Simulation summary

Crystal; Symmetry; Theory; Volume per atom [Å³/atom]
Al₃InAs₂Sb₂; Pmm2; DFT (LDA); 26.4
Zn₃Hg₃TeS₂Se₃; P31m; DFT (PBEsol); 25.7
Al2In2PAs3; Pm; RPBE; 26.2
defect chalcopyrite Al₂CdTe₄; I4̄; PBEsol+D3(BJ); 30.0
AlGa2BN4; Amm2; DFT (PBEsol); 9.7
Al₃SbAs₂; Cmc2₁; PET-MAD-S 1.6 (machine-learned potential); 25.0
Pb₂CdRh₂Ge; Fmm2; DFT (LDA); 19.1
Nb6BC3; Amm2; DFT (PBEsol); 11.9